Computed values

ωB97M-V//ωB97X-D3(BJ) run on the gas-phase dissociation Ge(OEt) → Ge + OEt (remark: not checked against measurements; an atom's spin-orbit lowering may be too small; a structure keeps a stray imaginary mode) finished: BDE at 0 K = 3.61 eV
ωB97M-V//ωB97X-D3(BJ) run on the gas-phase dissociation GaH2Ph → GaH2 + Ph (remark: not checked against measurements) finished: BDE at 0 K = 3.71 eV
r2SCAN-D4//ωB97X-D3(BJ) run on the gas-phase dissociation AlHF → AlH + F (remark: not checked against measurements) finished: BDE at 0 K = 5.56 eV
CCSD(T)//ωB97X-D3(BJ) run on FeOF2 → FeOF + F (gas phase) (remark: not checked against measurements; some of this molecule's thresholds have a large triples correction; a ground state's spin is unsure) finished: BDE at 0 K = 3.55 eV